First-principles data

Al2TaNbO8 (space group Cm, #8) by vdW-DF-cx (remark: doubtful: it includes the strain energy of another functional's geometry) → energy of mixing ΔE_mix (reference states: AlTaO4 and AlNbO4, both in space group Cmc21) 1.306 meV atom⁻¹